Calculated properties

formula	space group	system	functional	remark	lowest zone-centre optic mode frequency (negative when imaginary) [cm^-1]
half-Heusler ZrPdSn	-	(111) biaxial strain, ε = +0.75%	MACE-MPA-0 (machine-learned potential)	-	161.7
PbFe2HfO6	R32	-	PET-OMat-S (machine-learned potential)	not the ground state	-234.9
Sn$_{2}$GeGa	Cm, monoclinic	-	PET-MAD-S 1.6 (machine-learned potential)	-	46.59
strontium metagermanate	R32, rhombohedral	-	rigid-ion Morse (force field)	-	49.16